orthorhombic NbVSi (niobium vanadium silicide) (Pnma, No. 62), (001) surface plane, d_slab = 7.9 Å / HSE06 hybrid DFT (remark: doubtful: it includes the strain energy of another functional's geometry) / surface energy: 3.1 J/m2
monoclinic K₂HgSeTe(100) surface (P2₁/m, No. 11), d_slab = 15.9 Å / HSE06 hybrid DFT / mean distance to the nearest neighbour: 2.863 Å / distance between the film's outermost nuclei: 13.20 Å / shortest distance between two atoms: 2.517 Å
tetragonal Co₈Li₃ZnGe₄ (cobalt lithium zinc germanide) (I4/mmm, No. 139) / DFT (PBEsol) / longitudinal speed of sound in a polycrystal: 5.642 km/s / transverse speed of sound in a polycrystal: 3.283 km/s / elastic Debye temperature: 486.3 K
TlSe-type InGaTe₂, substitutional Sn on the Te site (Sn_{Te}), site fraction 1/16 / DFT-LDA (remark: doubtful: it includes the strain energy of another functional's geometry) / substitution energy: 1.1 eV
rhombohedral BeHgS₂ (beryllium mercury sulfide) (R3m, No. 160), (112̄0) surface plane, d_slab = 7.5 Å / HSE06 hybrid DFT / surface energy: 0.1 J/m2
Ga2TeS (P63mc) / GW (G0W0@r2SCAN) / calculated smallest direct gap: 1.701 eV
cubic Sc-Zr-Ir-Ag compound ScZrIrAg (F4̄3m, No. 216), neutral vacancy on the Ir sublattice (V_{Ir}), 32-atom host supercell, chemical potentials taken from the elemental phases / r2SCAN+SOC / formation energy: 3.2 eV
orthorhombic K₂Pd₃Te₄ (potassium palladium telluride) (Fmmm, No. 69), (001) surface plane, d_slab = 13.5 Å / DFT (PBEsol) / ionization potential: 3.5 eV
tetragonal Ti-Cr compound Ti₂Cr (I4/mmm, No. 139) / r2SCAN meta-GGA / formation energy: 0.2 eV/atom
monoclinic Sc₅TiAs₆ (scandium titanium arsenide) (C2/m, No. 12) / DFT (PBEsol) / lowest optical phonon at the zone centre (negative if imaginary): 111.1 cm⁻¹
rhombohedral CdHg₃Se₂Te₂(112̄0) surface (R3m, No. 160), d_slab = 8.9 Å / HSE12 / electron affinity: 4.1 eV
hexagonal Au-Ag-In compound Au₃Ag₂In (P6̄m2, No. 187), neutral vacancy on the In sublattice (V_{In}), 24-atom host supercell / MS-PBEl (remark: doubtful) / density of states within about 0.4 eV of the Fermi level: 0.341 states/eV per atom
orthorhombic Ru-Ni-Al compound RuNi₅Al₆ (Cmmm, No. 65) / r2SCAN meta-GGA / lattice constant a: 4.083 Å / lattice constant b: 12.28 Å / lattice constant c: 5.746 Å / density: 6.415 g/cm³ / mean distance to the nearest neighbour: 2.471 Å / shortest distance between two atoms: 2.456 Å
Ga5AlSn (P4/mmm) / r2SCAN meta-GGA / density of states within about 0.4 eV of the Fermi level: 0.362 states/eV per atom
trigonal HgO (mercury oxide) (P3₂21, No. 154), substitutional Ti on the Hg site (Ti_{Hg}), site fraction 1/12 / MACE-MPA-0 (machine-learned potential) (remark: doubtful: it includes the strain energy of another functional's geometry) / substitution energy: -6.3 eV
tetragonal CaWO₄(101) surface, d_slab = 4.7 Å / HISS / calculated band gap: 7.4 eV
trigonal Y₃GeTe₂(101̄0) surface (P3̄m1, No. 164), d_slab = 11.0 Å / r2SCAN meta-GGA / calculated band gap: 0.0 eV
orthorhombic Sc₇Te (scandium telluride) (Cmcm, No. 63), substitutional Cl on the Te site (Cl_{Te}), site fraction 1/4 / r2SCAN meta-GGA / lattice constant a: 3.582 Å / lattice constant b: 11.59 Å / lattice constant c: 18.55 Å / mean distance from the doped site to its 11 nearest neighbours: 3.105 Å / change in volume per atom: -1.317 %
monoclinic In₇GaTe₄Se₄ (Pm, No. 6) / MS1 / calculated widest gap near the Fermi level: 0.405 eV / calculated gap between filled and empty levels: 0.405 eV
cubic Sr₃PbO₄ (strontium lead oxide) (Pm3̄m, No. 221) / B1WC (remark: doubtful: it includes the strain energy of another functional's geometry) / energy of mixing from SrO and PbO in the Fm-3m structure: -40.90 meV/atom
monoclinic Y₆AsSe₅ (C2/m, No. 12), neutral vacancy on the Se sublattice (V_{Se}) (site 2 of 3), 36-atom host supercell / r2SCAN meta-GGA / mean outward shift of the defect site's first shell of neighbours: -0.046 Å / largest shift of a host atom: 0.068 Å
tetragonal BaIr₄Ge₆ (barium iridium germanide) (I4̄2m, No. 121), (001) surface plane, d_slab = 9.0 Å / r2SCAN meta-GGA / surface energy: 1.0 J/m2
rhombohedral AuCrTe₂ (gold chromium telluride) (R3̄m, No. 166) / DFT (PBEsol) / density of states within about 0.2 eV of the Fermi level: 0.218 states/eV per atom / mean Fermi velocity: 3.241 10⁵ m/s / spin polarisation near the Fermi level: 26.53 % / shear modulus (Hill average): 14.74 GPa / Young's modulus (Hill average): 40.30 GPa / elastic constant C11: 53.29 GPa
KNbO3 (P4mm), Eu substituting for K, 25% Eu / HSE06 hybrid DFT (remark: doubtful) / net spin moment of the cell: 6.75 μB / largest spin moment on one atom: 6.654 μB
CdSnO3 (R3c) / HISS+SOC / electron effective mass: 0.24 m_e
tetragonal Y-Mn-Ga compound YMn₂Ga₄(101) surface (I4/mmm, No. 139), d_slab = 12.1 Å / DFT (PBEsol) / surface energy: 1.3 J/m2
tetragonal Ag-Cu compound Ag₂Cu₇ (I4/mmm, No. 139) / DFT-LDA / density of states within about 0.2 eV of the Fermi level: 0.295 states/eV per atom
triclinic ZrTiSi₄ (zirconium titanium silicide) (P1̄, No. 2) / WC / density of states within about 0.4 eV of the Fermi level: 0.297 states/eV per atom
Zr2Ti3Ir (R-3m), W substituting for Ti, 1 in 12 / r2SCAN meta-GGA / lattice constant a: 5.560 Å / lattice constant c: 12.30 Å / mean distance from the doped site to its 12 nearest neighbours: 2.909 Å / change in volume per atom: -0.252 %
HfNbCoSi2 (C2/m) / DFT (PBEsol) / density of states within about 0.4 eV of the Fermi level: 0.594 states/eV per atom
cubic Sr₂ZrAlO₆ (strontium zirconium aluminum oxide) (Fm3̄m, No. 225), neutral vacancy on the Zr sublattice (V_{Zr}), 40-atom host supercell / r2SCAN meta-GGA / density of states within about 0.4 eV of the Fermi level: 0.809 states/eV per atom
cubic Cs₂RbScF₆ (cesium rubidium scandium fluoride) (Fm3̄m, No. 225), (110) surface plane, d_slab = 13.2 Å / HSE06 hybrid DFT / surface energy: 0.3 J/m2